First-principles data

| crystal | case | functional | remark | H₂O height at 19.3 fs relative to its initial position [angstrom] | H₂O height at 38.8 fs relative to its initial position [angstrom] | H₂O height at 62.8 fs relative to its initial position [angstrom] | H₂O height at 91.3 fs relative to its initial position [angstrom] |
|---|---|---|---|---|---|---|---|
| α-quartz SiO₂(0001) with 9.7 geminal silanols per nm² after addition of 1.4 HF per nm² | recoil ejection of H2O from the surface, non-covalently held H₂O with H on top, kicked as one body along the outward normal with 0.7655 eV, 1.44 nm² cell, 0 K, one trajectory | r²SCAN molecular dynamics | may be off, as the trajectory didn't conserve energy well | 0.54 | 1.02 | 1.52 | 2.02 |